DFT results

crystal & system & functional & remark & result \\
\hline
P/N co-substituted anatase TiO2 with 1 P on the Ti sublattice and 1 N on the O sublattice per 8 f.u. & most stable configuration found, fully relaxed cell, P1 symmetry, ideal anatase axes with a ≤ b & DFT (LDA) & the same calculation in r2SCAN+rVV10 missed its lab check; the cell is polar, so this may be a frozen ferroelectric's response & soft phonon frequency for polarization along a 142 cm⁻¹; soft-mode frequency along the b axis 103 cm⁻¹; soft-mode frequency ω_s in the c direction 329 cm⁻¹; fraction of the a-axis ionic permittivity due to the soft mode 0.17; b-axis soft-mode contribution normalized to the b-axis ionic dielectric constant 0.13; proportion of the ionic dielectric response along c arising from the soft phonon 0.12 \\
Hf-alloyed RP Sr2TiO4 (1 Ti → Hf per 4 f.u.) & sp. gr. P4/m, zero external stress, indexed on the ideal Ruddlesden-Popper cell, b ≥ a & r2SCAN+rVV10 & this method missed its lab check & soft phonon frequency for polarization along a 116 cm⁻¹; soft-mode frequency along the b axis 116 cm⁻¹; soft-mode frequency ω_s in the c direction 214 cm⁻¹; fraction of the a-axis ionic permittivity due to the soft mode 0.65; b-axis soft-mode contribution normalized to the b-axis ionic dielectric constant 0.65; proportion of the ionic dielectric response along c arising from the soft phonon 0.14 \\
Ruddlesden-Popper Sr2TiO4 with 1 La and 1 Na substituting for Sr per 4 formula units & lowest arrangement found, stress-free, space group Cm, the ideal Ruddlesden-Popper cell's axes a ≤ b & DFT-PBEsol & the same calculation in r2SCAN+rVV10 missed its lab check; the cell is polar, so this may be a frozen ferroelectric's response & soft phonon frequency for polarization along a 103 cm⁻¹; soft-mode frequency along the b axis 143 cm⁻¹; soft-mode frequency ω_s in the c direction 212 cm⁻¹; fraction of the a-axis ionic permittivity due to the soft mode 0.11; b-axis soft-mode contribution normalized to the b-axis ionic dielectric constant 0.39; proportion of the ionic dielectric response along c arising from the soft phonon 0.12 \\
Gd-doped rutile TiO2 with 2 Gd replacing Ti and 1 O vacancy per 8 formula units & energetically preferred among the configurations studied, free of stress, space group No. 44 (Imm2), a ≤ b (ideal rutile host axes) & DFT-PBEsol & the same calculation in r2SCAN+rVV10 missed its lab check; its symmetry isn't settled; undoped rutile TiO2 comes out much too soft & soft phonon frequency for polarization along a 58 cm⁻¹; soft-mode frequency along the b axis 58 cm⁻¹; soft-mode frequency ω_s in the c direction 97 cm⁻¹; fraction of the a-axis ionic permittivity due to the soft mode 0.17; b-axis soft-mode contribution normalized to the b-axis ionic dielectric constant 0.17; proportion of the ionic dielectric response along c arising from the soft phonon 0.38 \\
8-formula-unit SrHfO3 perovskite supercell with 2 Ba substituted for Sr & 1 SQS cell, unstressed, sp. gr. P21/m, a_pc ≤ b_pc ≤ c_pc & DFT (LDA) & the same calculation in r2SCAN+rVV10 missed its lab check & soft phonon frequency for polarization along a 129 cm⁻¹; soft-mode frequency along the b axis 124 cm⁻¹; soft-mode frequency ω_s in the c direction 202 cm⁻¹; fraction of the a-axis ionic permittivity due to the soft mode 0.19; b-axis soft-mode contribution normalized to the b-axis ionic dielectric constant 0.16; proportion of the ionic dielectric response along c arising from the soft phonon 0.23 \\
TiO2 in its rutile form & (100) film at -1% biaxial strain, space group Pnnm, the ideal rutile cell's axes & DFT (LDA) & the same calculation in r2SCAN+rVV10 missed its lab check; r2SCAN+rVV10 missed a lab check of how strain shifts anatase's soft mode; undoped rutile TiO2 comes out much too soft & soft phonon frequency for polarization along a 132 cm⁻¹; soft-mode frequency along the b axis 148 cm⁻¹; soft-mode frequency ω_s in the c direction 150 cm⁻¹; fraction of the a-axis ionic permittivity due to the soft mode 0.97; b-axis soft-mode contribution normalized to the b-axis ionic dielectric constant 0.96; proportion of the ionic dielectric response along c arising from the soft phonon 1 \\
SrTiO3 in the perovskite structure with 1 H_i and 1 Ti-site Al per 4 f.u. & lowest-energy configuration found, zero stress, space group P1, pseudocubic axes with a ≤ b ≤ c & DFT (LDA) & the same calculation in r2SCAN+rVV10 missed its lab check; the cell is polar, so this may be a frozen ferroelectric's response; omits the quantum motion that keeps real SrTiO3 non-polar & soft phonon frequency for polarization along a 118 cm⁻¹; soft-mode frequency along the b axis 78 cm⁻¹; soft-mode frequency ω_s in the c direction 126 cm⁻¹; fraction of the a-axis ionic permittivity due to the soft mode 0.10; b-axis soft-mode contribution normalized to the b-axis ionic dielectric constant 0.82; proportion of the ionic dielectric response along c arising from the soft phonon 0.17 \\
NaCl-type SrO & stress-free, space group Fm-3m, pseudocubic axes a ≤ b ≤ c & r2SCAN+rVV10 & this method missed its lab check & soft phonon frequency for polarization along a 221 cm⁻¹; soft-mode frequency along the b axis 221 cm⁻¹; soft-mode frequency ω_s in the c direction 221 cm⁻¹; fraction of the a-axis ionic permittivity due to the soft mode 1; b-axis soft-mode contribution normalized to the b-axis ionic dielectric constant 1; proportion of the ionic dielectric response along c arising from the soft phonon 1 \\
anatase TiO2 co-doped with 1 Al substituting for Ti and 1 interstitial Li per 16 formula units & most stable configuration found, fully relaxed cell, C2 symmetry, ideal anatase axes with a ≤ b & r2SCAN+rVV10 & this method missed its lab check & soft phonon frequency for polarization along a 215 cm⁻¹; soft-mode frequency along the b axis 215 cm⁻¹; soft-mode frequency ω_s in the c direction 96 cm⁻¹; fraction of the a-axis ionic permittivity due to the soft mode 0.18; b-axis soft-mode contribution normalized to the b-axis ionic dielectric constant 0.18; proportion of the ionic dielectric response along c arising from the soft phonon 0.11 \\
perovskite GdScO3 & (001) film at 0% biaxial strain, space group Pnma, pseudocubic axes a ≤ b & r2SCAN+rVV10 & this method missed its lab check; functionals give different space groups; r2SCAN+rVV10 missed a lab check of how strain shifts anatase's soft mode & soft phonon frequency for polarization along a 172 cm⁻¹; soft-mode frequency along the b axis 130 cm⁻¹; soft-mode frequency ω_s in the c direction 172 cm⁻¹; fraction of the a-axis ionic permittivity due to the soft mode 0.28; b-axis soft-mode contribution normalized to the b-axis ionic dielectric constant 0.62; proportion of the ionic dielectric response along c arising from the soft phonon 0.27 \\
LaScO3 perovskite & coherently strained (001) film, biaxial ε_∥ = -3%, P21/m symmetry, referred to pseudocubic axes with b ≥ a & DFT-PBEsol & the same calculation in r2SCAN+rVV10 missed its lab check; r2SCAN+rVV10 missed a lab check of how strain shifts anatase's soft mode & soft phonon frequency for polarization along a 172 cm⁻¹; soft-mode frequency along the b axis 142 cm⁻¹; soft-mode frequency ω_s in the c direction 98 cm⁻¹; fraction of the a-axis ionic permittivity due to the soft mode 0.11; b-axis soft-mode contribution normalized to the b-axis ionic dielectric constant 0.46; proportion of the ionic dielectric response along c arising from the soft phonon 0.11 \\
lanthanum- and phosphorus-doped TiO2 anatase (1 La and 1 P in place of titanium in 8 formula units) & most stable configuration found, fully relaxed cell, P1 symmetry, ideal anatase axes with a ≤ b & DFT-PBEsol & the same calculation in r2SCAN+rVV10 missed its lab check; the anatase cell is probably only metastable; the anatase cell is partly reconstructed & soft phonon frequency for polarization along a 232 cm⁻¹; soft-mode frequency along the b axis 111 cm⁻¹; soft-mode frequency ω_s in the c direction 204 cm⁻¹; fraction of the a-axis ionic permittivity due to the soft mode 0.19; b-axis soft-mode contribution normalized to the b-axis ionic dielectric constant 0.10; proportion of the ionic dielectric response along c arising from the soft phonon 0.09 \\
LaErO3 perovskite & Pnma (No. 62), unstressed, pseudo-cubic axes ordered a ≤ b ≤ c & r2SCAN+rVV10 & this method missed its lab check & soft phonon frequency for polarization along a 126 cm⁻¹; soft-mode frequency along the b axis 126 cm⁻¹; soft-mode frequency ω_s in the c direction 77 cm⁻¹; fraction of the a-axis ionic permittivity due to the soft mode 0.22; b-axis soft-mode contribution normalized to the b-axis ionic dielectric constant 0.22; proportion of the ionic dielectric response along c arising from the soft phonon 0.60 \\
8-formula-unit SrTiO3 perovskite supercell with 1 Hf substituted for Ti & stress-free, space group R3, pseudocubic axes a ≤ b ≤ c & DFT (LDA) & the same calculation in r2SCAN+rVV10 missed its lab check; the cell is polar, so this may be a frozen ferroelectric's response; omits the quantum motion that keeps real SrTiO3 non-polar & soft phonon frequency for polarization along a 152 cm⁻¹; soft-mode frequency along the b axis 152 cm⁻¹; soft-mode frequency ω_s in the c direction 152 cm⁻¹; fraction of the a-axis ionic permittivity due to the soft mode 0.14; b-axis soft-mode contribution normalized to the b-axis ionic dielectric constant 0.14; proportion of the ionic dielectric response along c arising from the soft phonon 0.14 \\
(La + Sb)-doped rutile TiO2 (8-f.u. cell, Ti sites substituted with 1 La and 1 Sb) & most stable ordering identified (C2), optimized at zero stress, undistorted rutile axes labeled so that a ≤ b & DFT-PBEsol & the same calculation in r2SCAN+rVV10 missed its lab check; the rutile cell is partly reconstructed; functionals give different forms of the rutile cell; the cell is polar, so this may be a frozen ferroelectric's response; undoped rutile TiO2 comes out much too soft & soft phonon frequency for polarization along a 229 cm⁻¹; soft-mode frequency along the b axis 229 cm⁻¹; soft-mode frequency ω_s in the c direction 81 cm⁻¹; fraction of the a-axis ionic permittivity due to the soft mode 0.16; b-axis soft-mode contribution normalized to the b-axis ionic dielectric constant 0.16; proportion of the ionic dielectric response along c arising from the soft phonon 0.48 \\
rock-salt MgO & (111) film clamped to the lattice of VN, space group R-3m, pseudocubic axes a ≤ b ≤ c & DFT-PBEsol & the same calculation in r2SCAN+rVV10 missed its lab check; r2SCAN+rVV10 missed a lab check of how strain shifts anatase's soft mode & soft phonon frequency for polarization along a 439 cm⁻¹; soft-mode frequency along the b axis 439 cm⁻¹; soft-mode frequency ω_s in the c direction 439 cm⁻¹; fraction of the a-axis ionic permittivity due to the soft mode 0.67; b-axis soft-mode contribution normalized to the b-axis ionic dielectric constant 0.67; proportion of the ionic dielectric response along c arising from the soft phonon 0.67 \\
BaSnO3 perovskite & film orientation: (111), biaxial strain: 0%, SG: R-3c, axes: pseudocubic, a ≤ b ≤ c & DFT-PBEsol & the same calculation in r2SCAN+rVV10 missed its lab check; its symmetry isn't settled; r2SCAN+rVV10 missed a lab check of how strain shifts anatase's soft mode & soft phonon frequency for polarization along a 122 cm⁻¹; soft-mode frequency along the b axis 122 cm⁻¹; soft-mode frequency ω_s in the c direction 122 cm⁻¹ \\
Hf-site co-substituted SrHfO3 perovskite (1 Ga + 1 Ta, 8-f.u. cell) & lowest-energy configuration found, zero stress, space group P-1, pseudocubic axes with a ≤ b ≤ c & DFT (LDA) & the same calculation in r2SCAN+rVV10 missed its lab check & soft phonon frequency for polarization along a 196 cm⁻¹; soft-mode frequency along the b axis 250 cm⁻¹; soft-mode frequency ω_s in the c direction 188 cm⁻¹; fraction of the a-axis ionic permittivity due to the soft mode 0.15; b-axis soft-mode contribution normalized to the b-axis ionic dielectric constant 0.12; proportion of the ionic dielectric response along c arising from the soft phonon 0.13 \\
8-formula-unit SrTiO3 perovskite supercell with 3 Hf substituted for Ti & P1, one SQS, σ_ij = 0, pseudocubic frame with a ≤ b ≤ c & DFT-PBEsol & the same calculation in r2SCAN+rVV10 missed its lab check; the cell is polar, so this may be a frozen ferroelectric's response; omits the quantum motion that keeps real SrTiO3 non-polar & soft phonon frequency for polarization along a 82 cm⁻¹; soft-mode frequency along the b axis 81 cm⁻¹; soft-mode frequency ω_s in the c direction 185 cm⁻¹; fraction of the a-axis ionic permittivity due to the soft mode 0.13; b-axis soft-mode contribution normalized to the b-axis ionic dielectric constant 0.11; proportion of the ionic dielectric response along c arising from the soft phonon 0.21 \\
TiO2:Al,Cl (rutile, 1 Al_Ti + 1 Cl_O in 8 f.u.) & space group Cm, lowest-energy configuration sampled, fully relaxed at zero pressure, a ≤ b in the parent rutile frame & DFT (LDA) & the same calculation in r2SCAN+rVV10 missed its lab check; the cell is polar, so this may be a frozen ferroelectric's response; undoped rutile TiO2 comes out much too soft & soft phonon frequency for polarization along a 52 cm⁻¹; soft-mode frequency along the b axis 52 cm⁻¹; soft-mode frequency ω_s in the c direction 121 cm⁻¹; fraction of the a-axis ionic permittivity due to the soft mode 0.34; b-axis soft-mode contribution normalized to the b-axis ionic dielectric constant 0.34; proportion of the ionic dielectric response along c arising from the soft phonon 0.18 \\
Mg-doped rutile TiO2 with 1 Mg replacing Ti and 1 O vacancy per 8 formula units & most stable configuration found, (110)-oriented film coherently strained on SnO2, P1 symmetry, ideal rutile axes with a ≤ b & DFT-PBEsol & the same calculation in r2SCAN+rVV10 missed its lab check; for one orientation of the dopants; the cell is polar, so this may be a frozen ferroelectric's response; r2SCAN+rVV10 missed a lab check of how strain shifts anatase's soft mode; undoped rutile TiO2 comes out much too soft & soft phonon frequency for polarization along a 54 cm⁻¹; soft-mode frequency along the b axis 54 cm⁻¹; soft-mode frequency ω_s in the c direction 284 cm⁻¹; fraction of the a-axis ionic permittivity due to the soft mode 0.14; b-axis soft-mode contribution normalized to the b-axis ionic dielectric constant 0.16; proportion of the ionic dielectric response along c arising from the soft phonon 0.12 \\
SrTiO3 in the perovskite structure with 1 La and 1 Al substituting for Sr and Ti, respectively, per 8 f.u. & P1, one SQS, σ_ij = 0, pseudocubic frame with a ≤ b ≤ c & DFT-PBEsol & the same calculation in r2SCAN+rVV10 missed its lab check; the cell is polar, so this may be a frozen ferroelectric's response; omits the quantum motion that keeps real SrTiO3 non-polar & soft phonon frequency for polarization along a 63 cm⁻¹; soft-mode frequency along the b axis 51 cm⁻¹; soft-mode frequency ω_s in the c direction 51 cm⁻¹; fraction of the a-axis ionic permittivity due to the soft mode 0.64; b-axis soft-mode contribution normalized to the b-axis ionic dielectric constant 0.12; proportion of the ionic dielectric response along c arising from the soft phonon 0.14 \\
TiO2 in its rutile form & (101) film clamped to the lattice of SnO2, space group Pc, the ideal rutile cell's axes & DFT-PBEsol & the same calculation in r2SCAN+rVV10 missed its lab check; the cell is polar, so this may be a frozen ferroelectric's response; r2SCAN+rVV10 missed a lab check of how strain shifts anatase's soft mode; undoped rutile TiO2 comes out much too soft & soft phonon frequency for polarization along a 127 cm⁻¹; soft-mode frequency along the b axis 239 cm⁻¹; soft-mode frequency ω_s in the c direction 127 cm⁻¹; fraction of the a-axis ionic permittivity due to the soft mode 0.73; b-axis soft-mode contribution normalized to the b-axis ionic dielectric constant 0.84; proportion of the ionic dielectric response along c arising from the soft phonon 0.84 \\
rutile TiO2 with 2 Al for Ti and 1 O vacancy in 16 formula units & lowest arrangement found, (110) film at -1% biaxial strain, space group Fmm2, the ideal rutile cell's axes a ≤ b & r2SCAN+rVV10 & this method missed its lab check; the rutile cell can't hold a distortion that may lower it; functionals disagree on how polar it is; for one orientation of the dopants; the cell is polar, so this may be a frozen ferroelectric's response; r2SCAN+rVV10 missed a lab check of how strain shifts anatase's soft mode; undoped rutile TiO2 comes out much too soft & soft phonon frequency for polarization along a 83 cm⁻¹; soft-mode frequency along the b axis 83 cm⁻¹; soft-mode frequency ω_s in the c direction 71 cm⁻¹; fraction of the a-axis ionic permittivity due to the soft mode 0.47; b-axis soft-mode contribution normalized to the b-axis ionic dielectric constant 0.47; proportion of the ionic dielectric response along c arising from the soft phonon 0.50 \\
perovskite SrZrO3 & (110) film at 0% biaxial strain, space group P-1, pseudocubic axes a ≤ b & DFT (LDA) & the same calculation in r2SCAN+rVV10 missed its lab check; r2SCAN+rVV10 missed a lab check of how strain shifts anatase's soft mode & soft phonon frequency for polarization along a 117 cm⁻¹; soft-mode frequency along the b axis 153 cm⁻¹; soft-mode frequency ω_s in the c direction 153 cm⁻¹; fraction of the a-axis ionic permittivity due to the soft mode 0.36; b-axis soft-mode contribution normalized to the b-axis ionic dielectric constant 0.15; proportion of the ionic dielectric response along c arising from the soft phonon 0.14 \\
CaZrO3 perovskite & coherently strained (001) film, biaxial ε_∥ = +2%, P21/m symmetry, referred to pseudocubic axes with b ≥ a & r2SCAN+rVV10 & this method missed its lab check; r2SCAN+rVV10 missed a lab check of how strain shifts anatase's soft mode & soft phonon frequency for polarization along a 113 cm⁻¹; soft-mode frequency along the b axis 70 cm⁻¹; soft-mode frequency ω_s in the c direction 242 cm⁻¹; fraction of the a-axis ionic permittivity due to the soft mode 0.36; b-axis soft-mode contribution normalized to the b-axis ionic dielectric constant 0.75; proportion of the ionic dielectric response along c arising from the soft phonon 0.12 \\
Al-doped rutile TiO2 with 2 Al replacing Ti and 1 O vacancy per 8 formula units & (100) epilayer, -1% biaxial strain, most stable atomic arrangement identified, sp. gr. P1, crystallographic axes of ideal rutile & r2SCAN+rVV10 & this method missed its lab check; r2SCAN+rVV10 missed a lab check of how strain shifts anatase's soft mode; undoped rutile TiO2 comes out much too soft & soft phonon frequency for polarization along a 269 cm⁻¹; soft-mode frequency along the b axis 281 cm⁻¹; soft-mode frequency ω_s in the c direction 129 cm⁻¹; fraction of the a-axis ionic permittivity due to the soft mode 0.10; b-axis soft-mode contribution normalized to the b-axis ionic dielectric constant 0.10; proportion of the ionic dielectric response along c arising from the soft phonon 0.12 \\
rutile TiO2 with 1 Be for Ti and 1 interstitial Be in 16 formula units & lowest arrangement found, stress-free, space group C2/m, the ideal rutile cell's axes a ≤ b & DFT-PBEsol & the same calculation in r2SCAN+rVV10 missed its lab check; the rutile cell is partly reconstructed; the rutile cell can't hold a distortion that may lower it; undoped rutile TiO2 comes out much too soft & soft phonon frequency for polarization along a 129 cm⁻¹; soft-mode frequency along the b axis 66 cm⁻¹; soft-mode frequency ω_s in the c direction 72 cm⁻¹; fraction of the a-axis ionic permittivity due to the soft mode 0.15; b-axis soft-mode contribution normalized to the b-axis ionic dielectric constant 0.13; proportion of the ionic dielectric response along c arising from the soft phonon 0.35 \\
lanthanum- and tungsten-doped TiO2 anatase (2 La and 1 W in place of titanium in 8 formula units) & most stable configuration found, fully relaxed cell, P1 symmetry, ideal anatase axes with a ≤ b & DFT-PBEsol & the same calculation in r2SCAN+rVV10 missed its lab check; the anatase cell is probably only metastable; the anatase cell is partly reconstructed & soft phonon frequency for polarization along a 46 cm⁻¹; soft-mode frequency along the b axis 483 cm⁻¹; soft-mode frequency ω_s in the c direction 107 cm⁻¹; fraction of the a-axis ionic permittivity due to the soft mode 0.13; b-axis soft-mode contribution normalized to the b-axis ionic dielectric constant 0.11; proportion of the ionic dielectric response along c arising from the soft phonon 0.11 \\
SmScO3 perovskite & Pnma (No. 62), unstressed, pseudo-cubic axes ordered a ≤ b ≤ c & DFT (LDA) & the same calculation in r2SCAN+rVV10 missed its lab check & soft phonon frequency for polarization along a 148 cm⁻¹; soft-mode frequency along the b axis 174 cm⁻¹; soft-mode frequency ω_s in the c direction 174 cm⁻¹; fraction of the a-axis ionic permittivity due to the soft mode 0.55; b-axis soft-mode contribution normalized to the b-axis ionic dielectric constant 0.28; proportion of the ionic dielectric response along c arising from the soft phonon 0.28 \\
TiO2:Ga,Cl (rutile, 2 Ga_Ti + 2 Cl_O in 8 f.u.) & space group Cm, lowest-energy configuration sampled, fully relaxed at zero pressure, a ≤ b in the parent rutile frame & DFT-PBEsol & the same calculation in r2SCAN+rVV10 missed its lab check; the cell is polar, so this may be a frozen ferroelectric's response; undoped rutile TiO2 comes out much too soft & soft phonon frequency for polarization along a 79 cm⁻¹; soft-mode frequency along the b axis 79 cm⁻¹; soft-mode frequency ω_s in the c direction 233 cm⁻¹; fraction of the a-axis ionic permittivity due to the soft mode 0.19; b-axis soft-mode contribution normalized to the b-axis ionic dielectric constant 0.19; proportion of the ionic dielectric response along c arising from the soft phonon 0.21 \\
a (111) superlattice of perovskite SrTiO3 and SrHfO3 & 1 and 1 cation planes in turn, stress-free, space group P21/c, pseudocubic axes a ≤ b ≤ c & r2SCAN+rVV10 & this method missed its lab check; omits the quantum motion that keeps real SrTiO3 non-polar & soft phonon frequency for polarization along a 139 cm⁻¹; soft-mode frequency along the b axis 124 cm⁻¹; soft-mode frequency ω_s in the c direction 124 cm⁻¹; fraction of the a-axis ionic permittivity due to the soft mode 0.27; b-axis soft-mode contribution normalized to the b-axis ionic dielectric constant 0.13; proportion of the ionic dielectric response along c arising from the soft phonon 0.13 \\